Calculated properties

single Cu adatom on Cu(111) with the in-plane lattice expanded by 1.5% in both directions by RPBE (remark: not checked against measurements) => lowest hopping diffusion barrier 0.057 eV
single Ru adatom on the Mo_0.75Ta_0.25 top layer of Mo(110) by PBEsol (remark: not checked against measurements; the added element's arrangement is assumed) => lowest hopping diffusion barrier 0.909 eV